Calculated properties

Tl2Cu(CO3)2 (P21/c, no. 14) | r2SCAN | nearest neighbours (C–O): 1.27 Å | nearest neighbours (Cu–O): 1.96 Å | nearest neighbours (Tl–O): 2.59 Å
AgPSe (Pnma, no. 62) | r2SCAN | mean Bader charge (Ag): 0.31 e | mean Bader charge (P): 0.13 e | mean Bader charge (Se): -0.44 e
SbAs2P (P4mm) | r2SCAN | states at the Fermi level: 0.097 per eV per atom
Li3SmY2Se6 (C2/m, no. 12) | r2SCAN | volume: 23.6 Å³/atom
Ba2CuAu3As4 (P-4m2, no. 115) | r2SCAN | mean interband ε2 from 800 to 2500 nm: 20
Ag2AuZn (I4/mmm, no. 139) | r2SCAN | field gradient Vzz (Zn): -0.41 ×10²¹ V/m² | field gradient's asymmetry (Zn): 0.00 | quadrupole coupling size (Zn): 1.21 MHz | highest NQR line (Zn): 0.362 MHz
CoCrWO6 (P42nm, no. 102) | r2SCAN+U shifted to the HSE06 gap | refractive index at long wavelengths: 2.50 | electronic permittivity: 6.27 | refractive index at 589 nm: 2.68 | birefringence at long wavelengths: 0.144 | birefringence at 589 nm: 0.157 | onset of direct absorption at 1 per μm: 2.50 eV
Mn3Au4 (I4/mmm, no. 139) | r2SCAN + SOC | magnetic anisotropy constant: -4.64 MJ/m³ | magnetic anisotropy energy: -1.1 meV per magnetic atom
TlSc(SO4)2 (P-3m1, no. 164) | HSE06 | theoretical least direct gap: 6.19 eV | theoretical band gap with spin-orbit coupling: 6.12 eV | theoretical least direct gap with spin-orbit coupling: 6.14 eV
Ag2InAsSe4 (P1, no. 1) | r2SCAN+rVV10 | energy of formation: -0.28 eV/atom
ErIr3B2 (P6/mmm, no. 191) | r2SCAN | nearest neighbours (Ir–B): 2.21 Å | nearest neighbours (Er–Er): 3.11 Å
Mg3Rh2Ga7 (C2/c, no. 15) | r2SCAN | mean Bader basin volume (Mg): 6.6 Å³ | mean Bader basin volume (Rh): 24.1 Å³ | mean Bader basin volume (Ga): 19.9 Å³
Cd8Te7Se (F-43m, no. 216) | GW (G0W0 from r2SCAN) | quasiparticle weight at valence top: 0.77 | quasiparticle weight at conduction bottom: 0.79 | theoretical band gap with spin-orbit coupling: 1.35 eV
PtIn4 (P4/mmm, no. 123) | r2SCAN | reflectance (450 nm): 69 % | reflectance (550 nm): 63 % | reflectance (633 nm): 62 % | reflectance (650 nm): 63 %
Ag6AuSn (P-6m2, no. 187) | r2SCAN | interband ε2 (3 eV): 4.8 | interband ε2 (5 eV): 4.0
BaSrZn5 (Pnma, no. 62) | r2SCAN | resistivity times mean free path along worst axis: 48.3 ×10⁻¹⁶ Ω m²
W3MoTe2Se6 (P3m1, no. 156) | r2SCAN+rVV10 | energy above hull: 45 meV/atom | cohesive energy: 4.86 eV/atom | density: 8.73 g/cm³ | formation energy with spin-orbit coupling: -0.472 eV/atom
CuPdTe2 (C2/m, no. 12) | r2SCAN | plasma frequency: 3.72 eV | rms Fermi velocity: 5.18 ×10⁵ m/s | resistivity times mean free path: 19.8 ×10⁻¹⁶ Ω m² | lowest plasma frequency: 3.16 eV | highest plasma frequency: 4.12 eV | resistivity times mean free path along best axis: 17.2 ×10⁻¹⁶ Ω m²
CuZnPdF6 (C2/c, no. 15) | r2SCAN+U | nearest neighbours (Cu–F): 1.94 Å | nearest neighbours (Zn–F): 1.97 Å | nearest neighbours (Pd–F): 2.15 Å
LaNi3Zn9 (C2/m, no. 12) | r2SCAN | mean Bader basin volume (La): 20.6 Å³ | mean Bader basin volume (Ni): 13.6 Å³ | mean Bader basin volume (Zn): 14.3 Å³
CaMgPtSn (Cmc21) | r2SCAN | elastic constant (C11): 126 GPa | elastic constant (C12): 47.8 GPa | elastic constant (C13): 60.6 GPa | elastic constant (C22): 96.8 GPa | elastic constant (C23): 45.3 GPa | elastic constant (C33): 102 GPa
Y2Ta2GeSi (P4mm) | r2SCAN | bulk modulus: 112 GPa
La3AsS2 (Immm, no. 71) | r2SCAN+rVV10 | wavelength (dip in reflectance): 660 nm | reflectance (dip in reflectance): 7 %
MgPd2Zn3 (C2/c) | r2SCAN | nearest neighbours (Zn–Zn): 2.52 Å | nearest neighbours (Pd–Zn): 2.62 Å | nearest neighbours (Mg–Zn): 2.65 Å
NaBaTbCl6 (P-31c) | r2SCAN+rVV10 shifted to the HSE06 gap (remark: 4f levels left out) | onset of direct absorption at 1 per μm: 6.81 eV | theoretical onset above band gap: 0.09 eV | onset of direct absorption at 10 per μm: 6.93 eV | direct absorption at 589 nm: 0.00 per μm | efficiency of an ideal solar cell 0.5 μm thick by direct absorption: 0.0 %
C2H3KN4O4 (P21/c) | r2SCAN+rVV10 | elastic constant (C46): -0.2 GPa
LaNbO4 (P2/c, no. 13) | r2SCAN | elastic constant (C44): 61.0 GPa | elastic constant (C55): 54.7 GPa | elastic constant (C66): 55.0 GPa | elastic constant (C15): 17.3 GPa | elastic constant (C25): -7.2 GPa | elastic constant (C35): -5.4 GPa
Rb5PdAuO2 (P4/mmm, no. 123) | r2SCAN+rVV10 | energy of formation: -0.75 eV/atom
Ce2Os2Si2C (C2/m, no. 12) | r2SCAN | states at Fermi level with spin-orbit coupling: 0.45 per eV per atom
AgFe2Br6Cl2 (P-1) | r2SCAN+U+rVV10 | energy above hull: 85 meV/atom | density: 3.69 g/cm³
RbBaNpS4 (I4mm, no. 107) | r2SCAN+rVV10 | electrons per atom (filled shells, Rb 4p): 6.0 | band centre from the valence band top (filled shells, Rb 4p): -10.23 eV | electrons per atom (filled shells, Ba 5p): 6.0 | band centre from the valence band top (filled shells, Ba 5p): -12.87 eV | electrons per atom (filled shells, Np 6d): 2.7 | electrons per atom (filled shells, Np 5f): 3.9
SrSnS3 (Cmcm, no. 63) | HSE06 | theoretical band gap: 1.08 eV